[r2SCAN] intermetallic Ba6Sr3Ir (space group Cmcm): mean Bader charge (Ba) = 0.51 e, mean Bader charge (Sr) = -0.24 e, mean Bader charge (Ir) = -2.31 e